With r²SCAN, we obtain for AgCuCdSiS4 [I-4] a formation energy of -0.62 eV atom⁻¹.